Calculated properties

According to GFN1-xTB (tight binding), a two-dimensional (2D) nanosheet of Zr3Se4S2 (remark: doubtful: the cell and its end members may not have kept one structure) has an enthalpy of mixing from the two-dimensional end members ZrSe2 and ZrS2 of the same structure type of -17.74 meV per atom.